DFT results

* C14H10F2N2O2 (P21/c): r2SCAN+rVV10 electron effective mass along b 1.1 m_e, electron effective mass at 10° from c* 1.4 m_e, effective mass m$_{n}$* for electrons 10° away from the a axis 4.0 m_e
* Mn$_{5}$Ti$_{4}$V (No. 123): r2SCAN meta-GGA formation energy from the elements -0.15 eV/atom
* O$_{6}$P$_{2}$Sn (No. 9), Mössbauer hyperfine parameters of 119Sn: r2SCAN meta-GGA chemical isomer shift of tin relative to SnO$_{2}$ or CaSnO$_{3}$ 3.60 mm/s, quadrupolar splitting for Sn 1.45 mm/s, V$_{zz}$ at the Sn nucleus -17.4 ×10²¹ V/m², Sn-site field-gradient asymmetry parameter 0.25
* GaRhRuSc (No. 47): r2SCAN meta-GGA ħω_p 5.02 eV, RMS Fermi velocity 6.00 ×10⁵ m/s, ρ·λ 12.0 ×10⁻¹⁶ Ω m², lowest free-carrier plasma energy 4.92 eV, maximum Drude plasma frequency 5.13 eV, resistivity × MFP along the best axis 11.2 ×10⁻¹⁶ Ω m²
* AgSSrTe$_{2}$Y (No. 63): r2SCAN+rVV10 conduction-band effective mass 0.53 m_e
* CrGaO$_{6}$Ru (No. 102): HSE06 hybrid DFT calculated minimum direct band gap 1.90 eV
* As$_{2}$Ba$_{2}$Ir$_{2}$N (No. 2): r2SCAN meta-GGA average atomic basin volume of barium from Bader analysis 26.2 Å^3, average atomic basin volume of iridium from Bader analysis 22.4 Å^3, average atomic basin volume of arsenic from Bader analysis 24.1 Å^3, average atomic basin volume of nitrogen from Bader analysis 12.4 Å^3
* GaHoPd (No. 62): r2SCAN meta-GGA reflectance at 450 nm 42 %, reflectance at 550 nm 53 %, reflectance at 633 nm 62 %, reflectance at 650 nm 63 %